Q: What does r²SCAN on HSE06 geometries give for Li on Ga's site next to S on N's site in wurtzite GaN in P63mc (charge +1, spin 1, about Cs symmetry, nucleus: Ga with 4 N at 1.92 to 1.98 Å, 1.98 Å from the atom with the most spin, mean of 2 alike) (remark: the isotropic part lacks core polarization; in a test radical the isotropic part was over 25% off the all-electron value)?
A: The Fermi contact term for ⁶⁹Ga is -53.2 MHz and the b(⁶⁹Ga) (axial hf term, A∥ = a + 2b) is 1.70 MHz.